Simulation summary

r2SCAN meta-GGA gives a Zn atom (bonded to 4 O at 1.93 to 2.04 Å) (the lower in coupling of 2 such) in a-In-Zn-O (cation ratio In:Zn = 1:5) (quenched sample no. 6, free of defects) (remark: such values missed their lab check; a learned potential made the glass) a ⁶⁷Zn quadrupolar coupling constant C_Q of -20.4 MHz and a quadrupole asymmetry parameter η of 0.22.